{"compound": "monoclinic Nb1 Pd8 Zr3", "space_group": "C2/m", "method": "PBEsol+DMFT", "maximum dynamically screened moment of a d shell in the paramagnetic state [Bohr magnetons]": 0.093, "maximum instantaneous local moment of a d shell [Bohr magnetons]": 1.715, "quasiparticle mass enhancement factor m*/m_b": 1.026}
{"compound": "orthorhombic As1 Co1 Te1", "space_group": "Pmn2_1", "method": "PBEsol+DMFT", "maximum dynamically screened moment of a d shell in the paramagnetic state [Bohr magnetons]": 0.081, "maximum instantaneous local moment of a d shell [Bohr magnetons]": 1.332, "quasiparticle mass enhancement factor m*/m_b": 1.202}
{"compound": "La2NiGaC", "space_group": "P4/mmm", "method": "PBEsol+DMFT", "maximum dynamically screened moment of a d shell in the paramagnetic state [Bohr magnetons]": 0.094, "maximum instantaneous local moment of a d shell [Bohr magnetons]": 1.095, "quasiparticle mass enhancement factor m*/m_b": 1.096}
{"compound": "tetragonal Mo5 Nb3", "space_group": "P4/mmm", "method": "PBEsol+DMFT", "maximum dynamically screened moment of a d shell in the paramagnetic state [Bohr magnetons]": 0.072, "maximum instantaneous local moment of a d shell [Bohr magnetons]": 1.754, "quasiparticle mass enhancement factor m*/m_b": 1.087}
{"compound": "D03 Fe3Ga", "system": "shear strain of +6.75% between the [001] and [110] directions", "method": "PBEsol+DMFT", "maximum dynamically screened moment of a d shell in the paramagnetic state [Bohr magnetons]": 2.339, "maximum instantaneous local moment of a d shell [Bohr magnetons]": 2.622}
{"compound": "monoclinic Cu2 S3 Te1 V1", "space_group": "Cm", "system": "+1.5% biaxial strain in (001), no Poisson relaxation", "method": "PBEsol+DMFT", "maximum dynamically screened moment of a d shell in the paramagnetic state [Bohr magnetons]": 0.057, "maximum instantaneous local moment of a d shell [Bohr magnetons]": 1.758, "quasiparticle mass enhancement factor m*/m_b": 1.018}
{"compound": "rhombohedral Mo3 Pd1 Se8", "space_group": "R-3", "method": "PBEsol+DMFT", "maximum dynamically screened moment of a d shell in the paramagnetic state [Bohr magnetons]": 1.226, "maximum instantaneous local moment of a d shell [Bohr magnetons]": 2.111}
{"compound": "orthorhombic Ag1 Al1 Mo5 Ti1", "space_group": "Pmm2", "method": "PBEsol+DMFT", "maximum dynamically screened moment of a d shell in the paramagnetic state [Bohr magnetons]": 0.138, "maximum instantaneous local moment of a d shell [Bohr magnetons]": 1.778, "quasiparticle mass enhancement factor m*/m_b": 1.131}
{"compound": "hexagonal Co1 Mn3", "space_group": "P6_3/mmc", "method": "PBEsol+DMFT", "maximum dynamically screened moment of a d shell in the paramagnetic state [Bohr magnetons]": 0.325, "maximum instantaneous local moment of a d shell [Bohr magnetons]": 2.045, "quasiparticle mass enhancement factor m*/m_b": 1.469}
{"compound": "tetragonal ordered MnRu2Al1.5In1.5", "space_group": "I4/mmm", "method": "PBEsol+DMFT", "maximum dynamically screened moment of a d shell in the paramagnetic state [Bohr magnetons]": 3.337, "maximum instantaneous local moment of a d shell [Bohr magnetons]": 3.514}
{"compound": "TaCo2Al", "space_group": "Fm-3m", "system": "-2.25% uniaxial strain along [110], other dimensions held", "method": "PBEsol+DMFT", "maximum dynamically screened moment of a d shell in the paramagnetic state [Bohr magnetons]": 0.460, "maximum instantaneous local moment of a d shell [Bohr magnetons]": 1.446, "quasiparticle mass enhancement factor m*/m_b": 1.802}
{"compound": "tetragonal Co1 Ni3 O4 Te4", "space_group": "I4mm", "method": "PBEsol+DMFT", "maximum dynamically screened moment of a d shell in the paramagnetic state [Bohr magnetons]": 1.721, "maximum instantaneous local moment of a d shell [Bohr magnetons]": 1.843}
{"compound": "NbSiC", "space_group": "P4/nmm", "method": "PBEsol+DMFT", "maximum dynamically screened moment of a d shell in the paramagnetic state [Bohr magnetons]": 0.070, "maximum instantaneous local moment of a d shell [Bohr magnetons]": 1.669, "quasiparticle mass enhancement factor m*/m_b": 1.064}
{"compound": "TiGaSi", "space_group": "Cmcm", "system": "+2.4% biaxial strain in the (001) plane, other dimensions held", "method": "PBEsol+DMFT", "maximum dynamically screened moment of a d shell in the paramagnetic state [Bohr magnetons]": 0.147, "maximum instantaneous local moment of a d shell [Bohr magnetons]": 1.637, "quasiparticle mass enhancement factor m*/m_b": 1.135}
{"compound": "rhombohedral Ge1 La2 Rh3", "space_group": "R-3m", "method": "PBEsol+DMFT", "maximum dynamically screened moment of a d shell in the paramagnetic state [Bohr magnetons]": 0.039, "maximum instantaneous local moment of a d shell [Bohr magnetons]": 1.204, "quasiparticle mass enhancement factor m*/m_b": 1.062}
{"compound": "orthorhombic Hf1 Ni4 Si4 Ta1", "space_group": "Cmmm", "method": "PBEsol+DMFT", "maximum dynamically screened moment of a d shell in the paramagnetic state [Bohr magnetons]": 0.052, "maximum instantaneous local moment of a d shell [Bohr magnetons]": 0.954, "quasiparticle mass enhancement factor m*/m_b": 1.125}